Computed values

* the reaction CH3CH(CH3)NC(CH3)NC(CH3)CH3* → CH3CH(CH3)NC(CH3)N* + CH3CCH3* on Al/Cu-terminated θ-CuAl2(101): RPBE//rev-vdW-DF2 E_a from the adsorbed reactant 0.88 eV, transition-state energy relative to the gas-phase reactant 0.49 eV
* monoclinic ZrO2 (space group P21/c), In on Zr's site: DD-RSH-CAM nearest-neighbour In–O distance, charge state +1 2.09 Å, In dopant offset from the lattice site at q = +1 0.24 Å
* an As vacancy with added F near the interface of Al2O3 on As-terminated In0.5Ga0.5As(001), 1.1 Å into the In0.5Ga0.5As from interface 1, the upper As-terminated (001) face of In0.5Ga0.5As against Al2O3: r2SCAN meta-GGA (remark: one site in one model; a metastable level in HSE06; the same calculation in HSE06 missed its lab check) +1/0 CTL relative to the In0.5Ga0.5As VBM 0.12 eV
* polar orthorhombic (Pca21) HfO2 with Ca on 3.12% of the cation sites and Ta on 6.25% of the cation sites, zero stress, single Hf29Ta2CaO64 SQS, homogeneous polarization switching via Pbcm, O ions crossing the cation planes: DFT (PBEsol) (remark: the same calculation in r2SCAN+rVV10 missed its lab check; real films switch at far lower fields) intrinsic coercive field for forward switching, from the steepest slope of the energy path 19.2 MV/cm, intrinsic coercive field from the maximum slope of the switching path, backward 20.0 MV/cm